First-principles data

With DFT-PBE, we obtain for Co9 Si4 Tb1 (I4/mcm) a ΔEf of -0.49 eV per atom.